DFT results

[r2SCAN] κ-Mo4PZr9: optical absorption per unit volume of a small spherical particle in water between 400 and 700 nm = 12 μm²/μm³, optical absorption per unit volume of a small spherical particle in water between 700 and 1350 nm = 3.8 μm²/μm³
[r2SCAN] AgCo2Ti3 (space group P4/mmm): unscreened Drude plasma frequency ħω_p = 3.80 eV, smallest principal Drude plasma energy ħω_p = 2.95 eV, lowest plasmon energy = 13.77 eV, solar absorptance αs (opaque) = 45 %, luminous transmittance of a 10 nm thick film = 29 %, spectral extent of optical hyperbolicity = 0.00 eV
[r2SCAN] Ag12Al5La2 (space group R-3m): interband part of Im ε(ω) at a photon energy of 3 eV = 9.5, interband part of Im ε(ω) at a photon energy of 5 eV = 5.5
[r2SCAN] P4Pd4Sr3 (space group Pmmm): palladium 4d occupation number per atom = 9.3, occupied Pd 4d band center relative to the Fermi level = -3.24 eV, phosphorus 3p occupation number per atom = 4.0, occupied P 3p band center relative to the Fermi level = -3.48 eV
[r2SCAN+U+rVV10] MgMnBr6 (space group P-31m): E_above_hull = 131 meV atom⁻¹, volumetric mass density = 4.04 g cm⁻³
[r2SCAN shifted to the HSE06 gap] KN3O11U (space group C2/c): index of refraction at 30° to the a-axis for a wavelength of 589 nm = 1.57, nb(589 nm) = 1.75, n(589 nm) at 55° from c = 1.75
[r2SCAN] Ga3GePt12 (space group P4/mmm): CIELAB lightness L* = 84, a* coordinate in CIELAB color space = -1, CIELAB b* = 0.00, CIELAB chroma C* = 1
[r2SCAN] AlGa2Pd (space group Cmcm): magnitude of CQ(Ga) = 6.42 MHz, highest zero-field quadrupole resonance frequency of the Ga nuclei = 3.35 MHz, principal EFG component Vzz at the Al site = 3.48 ×10²¹ V/m², aluminum electric field gradient (EFG) asymmetry parameter = 0.99, magnitude of CQ(Al) = 12.4 MHz, highest zero-field quadrupole resonance frequency of the Al nuclei = 3.27 MHz
[r2SCAN] Mg3Rh5P2 (space group P4/mbm): CIELAB lightness L* = 78, a* coordinate in CIELAB color space = 0.00, CIELAB b* = 8, CIELAB chroma C* = 8
[r2SCAN+rVV10] Na2(NH3)3BC3N3 (space group Cmc2_1): energy separation between the two highest valence bands = 0.13 eV
[r2SCAN] O4SeSiY2 (space group Pbcm): me* (DOS) = 2.4 m_e, Nc at 300 K = 9.1e+19 cm⁻³, energy distance from the lowest conduction band to the next = 0.03 eV, valence-band hole effective mass = 0.97 m_e, effective hole mass for density of states calculations = 4.3 m_e, valence-band effective DOS at 300 K = 2.2e+20 cm⁻³
[r2SCAN+rVV10] Rb3S6Sn2U (space group C2/m): E_above_hull = 5 meV atom⁻¹, E_coh per atom = 4.08 eV/atom, volumetric mass density = 4.55 g cm⁻³, spin-orbit-corrected formation energy per atom = -1.262 eV/atom
[r2SCAN+rVV10] S2TeY2 (space group Immm): shear elastic modulus = 25.0 GPa, Young's modulus = 64.5 GPa, negative ratio of transverse to axial strain = 0.29, volumetric mass density = 4.11 g cm⁻³, bulk modulus of elasticity = 49.7 GPa, elastic anisotropy (universal index) = 1.8
[r2SCAN] CaCuF5 (space group C2/c): magnetization M = 0.00 Bohr magnetons per atom
[r2SCAN+U] Br4Cl2PuRb2 (space group C2/m): theoretical direct gap Eg^dir = 1.47 eV, theoretical band gap with SOC = 1.55 eV
[r2SCAN+U] IrNiO4 (space group P2/c): cell volume per atom = 10.3 Å³ per atom
[r2SCAN] FeIr2 (space group C2/m): slope of ln(magnetic moment) vs. ln(volume) = 0.91, bulk modulus of elasticity = 278 GPa
[r2SCAN] BiNiSe (space group P2_13): bismuth 6s occupation number per atom = 1.9, occupied Bi 6s band center relative to the Fermi level = -11.09 eV, bismuth 6p occupation number per atom = 2.9, occupied Bi 6p band center relative to the Fermi level = -3.49 eV, nickel 3d occupation number per atom = 8.9, occupied Ni 3d band center relative to the Fermi level = -1.95 eV
[r2SCAN] H9Li5Pt2 (space group I4/mcm): platinum 5d occupation number per atom = 9.0, centre of gravity of the occupied Pt 5d states with respect to the top of the valence band = -4.15 eV, hydrogen 1s occupation number per atom = 1.3, centre of gravity of the occupied H 1s states with respect to the top of the valence band = -5.17 eV
[r2SCAN+rVV10 shifted to the HSE06 gap] Ca2ZnBiSb (space group Cmc21): long-wavelength limit of the optical refractive index n∞ = 3.57, ε∞ = 12.8, 589 nm refractive index = 4.49, optical birefringence (λ → ∞) = 0.103, optical birefringence at 589 nm = 0.516, direct absorption edge (α = 1 μm⁻¹) = 0.65 eV
[HSE06] MoNb4S10 (space group R3m): magnitude of the largest Nb magnetic moment within atomic spheres = 0.52 μ_B
[r2SCAN+rVV10] C22H22CuN8O4 (space group P-1): cell volume per atom = 9.6 Å³ per atom
[r2SCAN+rVV10] AcNpRb2Se4 (space group P2/m): me* (DOS) = 0.46 m_e, Nc at 300 K = 7.8e+18 cm⁻³, energy of the next same-spin conduction band above the lowest conduction band = 0.09 eV, spin splitting between the conduction band edges = 0.28 eV, valence-band hole effective mass = 0.84 m_e, effective hole mass for density of states calculations = 1.1 m_e
[r2SCAN+rVV10] H2MnTe2 (space group C2/m): cell volume per atom = 22.8 Å³ per atom